First-principles data

trigonal MoMnInC in P$\bar{3}$m1, No. 164 / r2SCAN with spin–orbit coupling / orbital moments (spins along c, Mn) 0.020 μB / orbital moments (spins along c, In) -0.001 μB / orbital moments (spins along a, Mn) 0.021 μB / orbital moments (spins along a, In) -0.003 μB
hexagonal UAuSi in P$\bar{6}$m2, No. 187 / r2SCAN / permittivity at 633 nm (ε1) 4.4
cubic HfCoNiSn in F$\bar{4}$3m, No. 216 / r2SCAN with spin–orbit coupling / orbital moments (spins along [1 −1 1], Hf) 0.000 μB / orbital moments (spins along [110], Hf) 0.004 μB
orthorhombic TiVIr$_2$ in Cmcm, No. 63 / r2SCAN with spin–orbit coupling / orbital moments (spins along [0 −0.97 1], V) 0.005 μB / orbital moments (spins along [0 −0.97 1], Ir) 0.006 μB
tetragonal BaAgAu$_2$Ga in I$\bar{4}$m2, No. 119, Au-197 Mossbauer data / r2SCAN / quadrupole splitting (Au) -1.75 mm/s / field gradient Vzz (Au) -15.9 ×10²¹ V/m² / field gradient's asymmetry (Au) 0.50
zinc-blende GaAs, palladium substituting for gallium (Pd$_{Ga}$) / r2SCAN with HSE06 band edges / transition level above valence band (-1/-2) 1.07 eV / transition level below conduction band (-1/-2) 0.28 eV
Ti2Fe3Si4 in Cmce / r2SCAN with spin–orbit coupling / magnetic anisotropy constant 0.63 MJ/m³ / magnetic anisotropy energy 0.22 meV per magnetic atom / magnetic anisotropy field 4.0 T / magnetic hardness parameter 2.22 / bound on the energy product 32 kJ/m³
MoSeS/BiTeCl heterobilayer / r2SCAN+rVV10 with HSE06 band edges (remark: this method failed a lab check: barrier for holes) / hole barrier from the lower sheet into the upper -0.847 eV